First-principles data

Formula, System, Method, Result
saddle point for the gas-phase ZrCl4 + HBr → ZrBrCl3 + HCl protonolysis reaction, reaction path with spin multiplicity 1, ωB97X-D3(BJ), length of the breaking Zr–Cl bond 2.55 Å; bond order (Mayer) of the Zr–Cl bond undergoing cleavage 0.63; length of the breaking H–Br bond 1.69 Å; bond order (Mayer) of the H–Br bond undergoing cleavage 0.46; incipient Zr–Br bond distance 2.74 Å; Mayer bond order between the bond-forming Zr and Br atoms 0.59
the transition state of the gas-phase protolysis ZrCl4 + CH3CH2OH → Zr(CH3CH2O)Cl3 + HCl, singlet path, ωB97X-D3(BJ), length of the breaking Zr–Cl bond 2.77 Å; bond order (Mayer) of the Zr–Cl bond undergoing cleavage 0.41; length of the breaking H–O bond 1.41 Å; bond order (Mayer) of the H–O bond undergoing cleavage 0.21; incipient Zr–O bond distance 2.00 Å; Mayer bond order between the bond-forming Zr and O atoms 0.77
vapor-phase ligand metathesis of Zr(CH3)Cl3 with Al(CH3)3 giving Zr(CH3)2Cl2 and Al(CH3)2Cl, -, ωB97X-D3(BJ), r(Zr–Cl) of the reacting bond in the first reactant 2.33 Å; BO_Mayer(Zr–Cl) of the reacting bond in reactant 1 1.08; Hirshfeld charge of Zr in the first reactant 0.66 e; reacting Al-C bond distance in reactant 2 1.96 Å; Mayer bond order of the reacting Al-C bond in the second reactant 1.05; Hirshfeld atomic charge q(Al) in the second reactant 0.59 e